NiRe$_{3}$ in P6$_{3}$/mmc by r2SCAN meta-GGA -> formation energy -0.12 eV per atom
AgCdNaS$_{2}$ in P3m1 by r2SCAN meta-GGA -> formation energy -0.75 eV per atom
sodium gallate in R$\bar{3}$m by HSE06 hybrid DFT -> formation energy -1.89 eV per atom
half-Heusler RhSbTh by r2SCAN+rVV10 -> formation energy -1.16 eV per atom
H$_{2}$SbSr$_{2}$ in I4/mmm by DFT (PBEsol) -> formation energy -0.75 eV per atom
AgCdNaSe$_{2}$ in P3m1 by r2SCAN meta-GGA -> formation energy -0.74 eV per atom
Li2O in Fm-3m by r2SCAN meta-GGA -> formation energy -1.98 eV per atom [observed: formation enthalpy -596 kJ/mol, or -2.06 eV/atom (298 K)]
Cs$_{2}$I$_{6}$LiSc in Fm$\bar{3}$m by r2SCAN+rVV10 -> formation energy -1.59 eV per atom
AgKTe in P6$_{3}$/mmc by r2SCAN+rVV10 -> formation energy -0.74 eV per atom
Bi$_{2}$Fe in I4/mcm, no spin by r2SCAN meta-GGA -> formation energy 0.73 eV per atom
YOBr in P4/nmm by r2SCAN+D4 -> formation energy -3.26 eV per atom
BeK$_{4}$Sb$_{2}$ in R$\bar{3}$m by r2SCAN+rVV10 -> formation energy -0.48 eV per atom
zirconium tin carbide MAX phase by r2SCAN meta-GGA -> formation energy -0.88 eV per atom
MgIr2B2 in I4/mmm by r2SCAN meta-GGA -> formation energy -0.37 eV per atom
B$_{2}$CdIr$_{2}$ in I4/mmm by r2SCAN meta-GGA -> formation energy -0.22 eV per atom
CuBe2GaTe4 in I-42m by HSE06 hybrid DFT -> formation energy -0.44 eV per atom
Tl2CdSnSe4 in I-42m by r2SCAN+rVV10 -> formation energy -0.56 eV per atom
perovskite H$_{3}$LiNi by r2SCAN meta-GGA -> formation energy -0.29 eV per atom
NaInSe2 in R-3m by r2SCAN meta-GGA -> formation energy -1.01 eV per atom
ZrBeB in P-6m2 by r2SCAN meta-GGA -> formation energy -0.63 eV per atom
AgBr$_{6}$Cs$_{2}$Y in Fm$\bar{3}$m by r2SCAN+rVV10 -> formation energy -1.82 eV per atom
A15 Cr$_{3}$Ge by r2SCAN meta-GGA -> formation energy 0.03 eV per atom
AlGeLi in F$\bar{4}$3m by r2SCAN meta-GGA -> formation energy -0.36 eV per atom
AlCs$_{2}$F$_{6}$Tl in Fm$\bar{3}$m by r2SCAN meta-GGA -> formation energy -3.21 eV per atom
KLiTe in P6$_{3}$/mmc by r2SCAN+rVV10 -> formation energy -1.22 eV per atom
rhodium dihydride in Fm$\bar{3}$m by r2SCAN meta-GGA -> formation energy 0.00 eV per atom
cubic cesium lead bromide by r2SCAN+rVV10 -> formation energy -1.46 eV per atom
NaCl-type AsPa by r2SCAN+rVV10 -> formation energy -1.19 eV per atom
BaIn$_{3}$Pt in I4mm by r2SCAN meta-GGA -> formation energy -0.69 eV per atom
SrAgP in P63/mmc by r2SCAN meta-GGA -> formation energy -0.89 eV per atom
BiBrSr$_{2}$ in R$\bar{3}$m by r2SCAN+rVV10 -> formation energy -1.59 eV per atom
sodium metasilicate in Cmc2$_{1}$ by HSE06 hybrid DFT -> formation energy -2.43 eV per atom [observed: formation enthalpy -371.2 kcal/mol]